transition-state theory on r2SCAN-D4//PBE0-D3(BJ) predicts that the gas-phase reaction As(OMe)3 → AsH(OMe)2 + HCHO (remark: not checked against measurements) has a log10 k∞ (s⁻¹) at 200 °C of -9.4, a log10 k∞ (s⁻¹) at 300 °C of -5.5 and a log10 k∞ (s⁻¹) at 400 °C of -2.7. transition-state theory on ωB97M-V//PBE0-D3(BJ) predicts that the gas-phase reaction Ge(NEt2)2 → GeH(NEt2) + EtN=CHMe (remark: not checked against measurements) has a log10 k∞ (s⁻¹) at 200 °C of -1.8, a log10 k∞ (s⁻¹) at 300 °C of 0.9 and a log10 k∞ (s⁻¹) at 400 °C of 2.8.